According to BLYP, a mercury-for-aluminum substitution (Hg_Al) (site 2 of 5) in NbWAl10 (No. 149) (1 in 40) (remark: doubtful: it includes the strain energy of another functional's geometry) has a substitution energy E_sub of 0.81 eV. At the HSE06 level, Ga substituting for Ge in BaSrPtGe (R3m) (1 in 7) shows a substitution energy E_sub of 0.22 eV. At the r2SCAN+D4 level, a barium-for-cesium substitution (Ba_Cs) in CsCl2 (No. 139) (1 in 10) (remark: doubtful: the cell's symmetry or starting geometry may have kept it from a lower structure) shows a substitution energy E_sub of -2.87 eV. At the r2SCAN level, a cadmium-for-antimony substitution (Cd_Sb) in Nb5Ge2Sb (No. 69) (1 in 4) shows a substitution energy E_sub of 1.23 eV. At the HSE06+D3(BJ) level, a carbon-for-nitrogen substitution (C_N) (site 1 of 3) in N5S5Cl (No. 15) (1 in 20) (remark: doubtful: it includes the strain energy of another functional's geometry) shows a substitution energy E_sub of 2.53 eV. At the r2SCAN level, a palladium-for-copper substitution (Pd_Cu) in IrCoCuSi (No. 216) (1 in 8) shows a substitution energy E_sub of 1.16 eV. At the PET-OMat-S (machine-learned potential) level, a nitrogen-for-carbon substitution (N_C) in YCoC (No. 131) (1 in 8) shows a substitution energy E_sub of -1.97 eV. According to BLYP, Si substituting for Al (site 1 of 3) in TiAl2 (Cmmm) (1 in 24) (remark: doubtful: it includes the strain energy of another functional's geometry) has a substitution energy E_sub of 0.36 eV. According to PBEsol, a cadmium-for-vanadium substitution (Cd_V) in A15 V3Pd (1 in 24) has a substitution energy E_sub of 0.87 eV. According to r2SCAN, a tellurium-for-magnesium substitution (Te_Mg) (12-fold site) in MgB7 (magnesium heptaboride) (No. 12) (1 in 8) has a substitution energy E_sub of 8.89 eV. According to PBEsol, an aluminum-for-platinum substitution (Al_Pt) in Y4Rh3Pt (No. 123) (1 in 4) has a substitution energy E_sub of 1.76 eV. According to PBEsol, a sulfur-for-oxygen substitution (S_O) (next to 2 Pt) in Ca2PtO4 (No. 55) (1 in 16) has a substitution energy E_sub of 1.64 eV. According to HSE06, a bismuth-for-tellurium substitution (Bi_Te) in Ga2SeTe2 (No. 8) (1 in 14) has a substitution energy E_sub of 1.68 eV. At the PET-MAD-S 1.6 (machine-learned potential) level, a calcium-for-barium substitution (Ca_Ba) in Ba2Au4Ga3Sb (No. 21) (1 in 6) shows a substitution energy E_sub of 0.59 eV. According to r2SCAN, a chlorine-for-selenium substitution (Cl_Se) (site 2 of 3) in ordered GeS0.25Se0.75 (No. 7) (1 in 12) (remark: doubtful: it includes the strain energy of another functional's geometry) has a substitution energy E_sub of 0.48 eV. At the LDA level, Au substituting for Ti in BaTiO3 (Amm2) (1 in 6) (remark: doubtful: it includes the strain energy of another functional's geometry) shows a substitution energy E_sub of 10.54 eV. According to PBEsol, a zinc-for-aluminum substitution (Zn_Al) (next to 9 Al and 3 Cu) in Ag3Cu2Al3 (No. 160) (1 in 12) has a substitution energy E_sub of 0.21 eV. According to HSE06, Ta substituting for Ti (next to 6 V) in Ti5V7 (P-3m1) (1 in 15) (remark: doubtful: the cells may differ in a second way, such as a distortion that only some of them made, so their differences needn't come from the stated change) has a substitution energy E_sub of -0.47 eV. At the HSE06 level, Se substituting for P in chalcopyrite CdGeP2 (I-42d) (1 in 16) (remark: doubtful: it includes the strain energy of another functional's geometry) shows a substitution energy E_sub of 0.54 eV. At the r2SCAN level, a titanium-for-scandium substitution (Ti_Sc) in ScNi2Ag (No. 123) (1 in 8) shows a substitution energy E_sub of 0.88 eV. At the optB88-vdW level, a cadmium-for-indium substitution (Cd_In) in ordered PdIn0.5Ga0.5 (No. 194) (1 in 8) (remark: doubtful: it includes the strain energy of another functional's geometry) shows a substitution energy E_sub of 0.33 eV. At the r2SCAN level, Bi substituting for Ir in NbIr (P4/mmm) (1 in 16) (remark: doubtful) shows a substitution energy E_sub of 1.85 eV. According to PBEsol, a ruthenium-for-silicon substitution (Ru_Si) in K2NiF4-type dicalcium silicate (1 in 5) (remark: doubtful: the cell isn't fully relaxed) has a substitution energy E_sub of 6.64 eV. At the HSE06 level, a cadmium-for-magnesium substitution (Cd_Mg) in Mg2AuAg (No. 123) (1 in 16) shows a substitution energy E_sub of 0.44 eV.